[GGA-PBEsol] ZrSiO4 [I41/amd], -0.75% biaxial strain in the (001) plane (remark: doubtful): conduction-band effective mass = 2.75 m_0
[GFN1-xTB (tight binding)] rock-salt AgCl, +3% biaxial strain in the (110) plane, other dimensions held: strain energy = 14.82 meV/atom, average in-plane stress (tensile positive) = 3.362 GPa
[PBE+D3(BJ)] CuSbF2Br2 [P4mm, tetragonal]: E_f = -1.2 eV per atom
[rSCAN] Bi2Se2Te, sheet (remark: doubtful): electron affinity (EA) = 5.1 eV
[EAM (force field)] Mo [Im-3m, cubic], +0.75% biaxial strain in the (001) plane: strain energy = 2.730 meV/atom, average in-plane stress (tensile positive) = 3.703 GPa
[revPBE+D3(BJ)] ordered GaTe0.25Se0.75 [P3m1, trigonal]: conduction-band effective mass = 0.09 m_0
[GGA-PBEsol] MnFe2Ni9 [P4/mmm, tetragonal], -0.5% biaxial strain in the (001) plane: net magnetic moment μ = 1.2 μB per atom
[r²SCAN] B20 MnSi, -0.8% uniaxial strain along [111] (remark: doubtful: the run may have ended in a false, metastable or unconverged electronic or spin state): density of states N(E) averaged over approximately EF ± 0.2 eV = 0.562 states/eV per atom, DOS spin polarization near EF = 8.64 %, maximum site-projected spin moment = 2.038 μB; vs experiment: unstrained MnSi (B20, P213): ordered moment = 0.4 μB (for Mn, approximate, low-temperature helical phase)
[rev-vdW-DF2] ZrBr4 [P2/c, monoclinic], -1.5% biaxial strain in the (001) plane: volume = 32 Å³/atom
[GGA-PBEsol] Sc3AlO6 [R32, rhombohedral]: volume = 11 Å³/atom
[GGA-PBEsol] ordered Cd0.75Zn0.25Se [Pm, monoclinic]: energy relative to the P21 ordering = 6.173 meV/atom
[LDA] ordered ZnGe0.25Si0.75N2 [P-4, tetragonal], -0.8% biaxial strain in the (110) plane: strain energy = 1.940 meV/atom, average in-plane stress (tensile positive) = -3.649 GPa
[AM05] HfSiO4 [P2, monoclinic] (remark: doubtful: it includes the strain energy of another functional's geometry): E_f = -3.0 eV per atom; vs experiment: HfSiO4 (hafnon (zircon structure), I41/amd): formation enthalpy = -2050.6 kJ/mol, or -3.5422 eV/atom (298 K, drop solution calorimetry)
[GGA-PBE] TiTa2NbN4 [R3m, rhombohedral], at 8 GPa: volume = 10 Å³/atom
[Stillinger-Weber (force field)] Cd4SeSTe2 [Pm], -1.2% biaxial strain in the (001) plane: strain energy = 2.519 meV/atom, average in-plane stress (tensile positive) = -1.128 GPa
[GGA-PBE] Al2NP [P-6m2, hexagonal]: theoretical energy gap = 0.4 eV